Tl2Ge(BO3)2 in R-3 by r2SCAN+rVV10 => density 6.50 g/cm³, energy above competing phases 18 meV/atom, cohesive energy 5.44 eV/atom
TiBeCa$_{3}$N$_{4}$ in C2 by r2SCAN => density 3.30 g/cm³, energy above competing phases 68 meV/atom, cohesive energy 5.09 eV/atom
TaZrN$_{3}$ in Pnma by r2SCAN => density 9.05 g/cm³, cohesive energy 7.10 eV/atom
RuMnLiBr$_{6}$ in P312 by r2SCAN+U+rVV10 => density 4.55 g/cm³, energy above competing phases 37 meV/atom
Bi$_{2}$AgO$_{2}$I$_{3}$ in I4/mmm by r2SCAN+rVV10 => density 7.62 g/cm³, energy above competing phases 31 meV/atom, cohesive energy 3.15 eV/atom, states at Fermi level 0.07 per eV per atom
o'-P2O5 in Pnma by r2SCAN+rVV10 => density 2.98 g/cm³, energy above competing phases -256 meV/atom, cohesive energy 5.21 eV/atom [experiment: density = 2720 kg/m³ (layer form); P4O10 (phase not stated): cohesive energy = 6734.3 kJ/mol (298 K)]
Mg$_{2}$KPS in P3m1 by r2SCAN => density 2.05 g/cm³, energy above competing phases 5 meV/atom
VLiF$_{4}$ in I4$_{1}$md by r2SCAN+rVV10 => density 3.52 g/cm³, energy above competing phases 11 meV/atom, cohesive energy 4.96 eV/atom
CoAsTe in P2$_{1}$/c by r2SCAN => density 7.85 g/cm³, energy above competing phases 0 meV/atom, cohesive energy 3.51 eV/atom, states at Fermi level 0.12 per eV per atom
PtCs$_{2}$O$_{4}$ in I4/mmm by r2SCAN+rVV10 => density 5.10 g/cm³, energy above competing phases 169 meV/atom, cohesive energy 3.66 eV/atom
FeGeO3Br in R-3 by r2SCAN+rVV10 => density 3.74 g/cm³, energy above competing phases 102 meV/atom, cohesive energy 4.65 eV/atom
Cs2NaCuH6 in I4/mmm by r2SCAN => density 3.11 g/cm³, energy above competing phases 100 meV/atom, cohesive energy 2.12 eV/atom
NaNi2TeO6 in C2 by r2SCAN+U => density 4.67 g/cm³, energy above competing phases 31 meV/atom
NaCsSe$_{3}$ in Cmc2$_{1}$, NM calculation by r2SCAN+rVV10 => density 4.20 g/cm³, cohesive energy 2.89 eV/atom
NpCuRbS$_{3}$ in Cmcm by r2SCAN => density 5.33 g/cm³, energy above competing phases -117 meV/atom, cohesive energy 4.53 eV/atom
SnO in Pca2$_{1}$ by optB86b-vdW => density 5.82 g/cm³, energy above competing phases 22 meV/atom [experiment: SnO (tetragonal, P4/nmm): density = 6.446 g/cm³]